Ti3MnFe2 (space group P4/mmm, no. 123), Mg incorporated on the Mn sublattice (Mg_Mn), 1/4 substitution by DFT (PBEsol) -> mean density of states in a window of roughly ±0.4 eV centred on E_F 0.681 states/eV per atom, net spin magnetisation per cell 0.000 μ_B, maximum atom-resolved spin moment 0.000 μ_B
CaRu2As2 (space group I4/mmm, no. 139), Ge incorporated on the As sublattice (Ge_As), 1/10 substitution by mBEEF -> mean density of states in a window of roughly ±0.4 eV centred on E_F 0.345 states/eV per atom
NaCl-type ScS by DFT (r2SCAN) -> mean density of states in a window of roughly ±0.4 eV centred on E_F 0.533 states/eV per atom, G_Hill 58.11 GPa, Hill-averaged Young's modulus 147.5 GPa, C11 252.2 GPa, C12 33.63 GPa, C44 37.00 GPa
Sc2Se (space group P-3m1, no. 164), neutral missing Sc atom (v_Sc), calculated in a cell of 27 atoms by hybrid DFT (HSE06) -> mean density of states in a window of roughly ±0.4 eV centred on E_F 0.707 states/eV per atom
V2Pd (space group Fd-3m) by DFT (PBEsol) -> mean density of states in a window of roughly ±0.4 eV centred on E_F 0.957 states/eV per atom
V2MoB4 (space group Immm, no. 71), Ga incorporated on the B sublattice (Ga_B) (9-fold site), 1/20 substitution by HSE12s -> mean density of states in a window of roughly ±0.4 eV centred on E_F 0.323 states/eV per atom
TiNi4Cu3 (space group Fmmm, no. 69) by HSE12s -> mean density of states in a window of roughly ±0.4 eV centred on E_F 0.370 states/eV per atom
LaYAu2Ge2 (space group Imm2, no. 44) by BEEF-vdW -> mean density of states in a window of roughly ±0.4 eV centred on E_F 0.494 states/eV per atom
Y6Se2S3 (space group C2/m, no. 12), Hf incorporated on the Y sublattice (Hf_Y) (next to 6 S), 1/18 substitution by mBEEF -> mean density of states in a window of roughly ±0.4 eV centred on E_F 0.591 states/eV per atom
Sc6PtCu5 (space group Cmmm, no. 65) by hybrid DFT (HSE06) -> mean density of states in a window of roughly ±0.4 eV centred on E_F 0.519 states/eV per atom
Ca2NiZn7 (space group C222, no. 21) by MS0 (remark: doubtful) -> mean density of states in a window of roughly ±0.4 eV centred on E_F 0.430 states/eV per atom
LaYIn6 (space group P4/mmm, no. 123), Sr incorporated on the La sublattice (Sr_La), 1/4 substitution by DFT (r2SCAN) -> mean density of states in a window of roughly ±0.4 eV centred on E_F 0.439 states/eV per atom